First-principles data

* ferroelectric lithium niobate, substitutional hafnium impurity at the niobium site (Hf_Nb): r²SCAN closest hafnium–oxygen distance, charge state +1 1.97 Å, Δr(Hf) from the lattice site, q = +1 0.15 Å